compound & system & theory & remark & result \\
\hline
hydroxylated α-cristobalite SiO2(101) (single silanols, 4.9 OH/nm²) & surface O atom (bonded to Si; accepting an H bond from F; 0.1 Å above the adsorbate-free surface's top heavy atom) beside reacted atomic F (turned into HF (with H from the slab, with no bond to the surface)), at a coverage of 0.61/nm² & r2SCAN on r2SCAN+rVV10 geometries & other products may be lower; less sure, as electrons probably drifted into a level that the hole pulls down & QTAIM charge of O in the presence of the core hole, including the hole's charge -0.79 e; μ_spin(O) with the core hole 0.05 μB \\
Al2O3 (amorphous, bare surface) & O atom (bonded to C, and to Al of the surface) of intact adsorbed acetylacetone (enol), at a coverage of 0.90/nm² & r2SCAN on r2SCAN+rVV10 geometries & one small patch, and a learned potential made the glass; at best metastable, as a reacted form is lower & ground-state QTAIM charge of O -1.38 e; QTAIM charge of O in the presence of the core hole, including the hole's charge -0.78 e; increase in the adsorbate's Bader electron population with the core hole (an overestimate of the charge transfer) 0.11 \\
hydroxylated (0001) surface of hexagonal La2O3 with 10.0 OH groups per nm² & surface O atom (bonded to O and 5 La; 3.5 Å below the adsorbate-free surface's top heavy atom) beside reacted XeF2 (split into Xe (with no bond to the surface) and 2 × F (on La)), at a coverage of 0.83/nm² & r2SCAN on r2SCAN+rVV10 geometries & one of several forms of this termination; the surface is metastable, as it has a lower form; other products may be lower & ground-state QTAIM charge of O -0.78 e \\
clean (-111)-oriented monoclinic HfO2 surface & surface O atom (bonded to 2 Hf, and to Si of the adsorbate; level with the adsorbate-free surface's top heavy atom) beside intact adsorbed SiH3(NiPr2), at a coverage of 0.76/nm² & r2SCAN on r2SCAN+rVV10 geometries & at best metastable, as a reacted form is lower & ground-state QTAIM charge of O -1.42 e; QTAIM charge of O in the presence of the core hole, including the hole's charge -0.86 e \\